Computed values

| Formula | Space group | Theory | Remark | E_form [eV atom⁻¹] |
|---|---|---|---|---|
| TiVInC | P63mc | LAK | - | -0.56 |
| NbW3Mo2C3 | P3m1 | DFT (PBEsol) | - | -0.17 |
| LaSc2In2Ga | I4/mmm | DFT-LDA | doubtful: it includes the strain energy of another functional's geometry | -0.54 |
| CuAlTe2 | I-42d | DFT-LDA | - | -0.31 |
| triclinic Ge4O3S5 | #1 | DFT (r2SCAN) | - | -0.82 |
| trigonal AlAsGaN | #156 | DFT-LDA | - | -0.34 |
| trigonal AgH6KRbRh | #156 | rev-vdW-DF2 | - | -0.24 |
| HfZrZn2 | P4mm | vdW-DF3-opt2 | - | -0.17 |
| Ga4NP2As | Pmm2 | PET-OMAD-S (machine-learned potential) | - | -0.27 |
| orthorhombic Cl3FRb2V | #71 | DFT (PBEsol) | not the ground state | -1.89 |
| trigonal Br6KPbTl | #149 | DFT (r2SCAN) | - | -1.18 |
| Rb2ThPbS4 | P2/m | MACE-MPA-0+D3(BJ) (machine-learned potential) | - | -1.51 |
| cubic Br3SbSr3 | #221 | DFT (r2SCAN) | - | -2.12 |
| rhombohedral ordered In0.4Ga0.6As0.4Sb0.6 | #160 | DFT (PBEsol) | - | -0.12 |
| Hf3TaS6TeSe | Cm | rVV10 | - | -1.35 |
| orthorhombic AlAuCaSr | #38 | hybrid DFT (HSE06) | doubtful: it includes the strain energy of another functional's geometry | -0.45 |
| monoclinic HgLi2SSe3Si | #8 | TPSS | doubtful: it includes the strain energy of another functional's geometry | -0.79 |
| YCuAl5 | P4/mmm | SevenNet-l3i5 (machine-learned potential) | - | -0.29 |
| hexagonal BNbNi | #189 | DFT (r2SCAN) | - | -0.55 |
| tetragonal InNi6Ta | #123 | DFT (PBEsol) | - | -0.28 |
| hexagonal CuLuO2 | #194 | r2SCAN+D3(BJ) | - | -2.58 |
| orthorhombic ordered In0.8Al0.2Sb | #44 | DFT (r2SCAN) | - | -0.24 |
| tetragonal CMo2Si2Sr | #123 | DFT (PBEsol) | - | -0.34 |
| BiAlO3 | R-3 | DFT (r2SCAN) | - | -2.31 |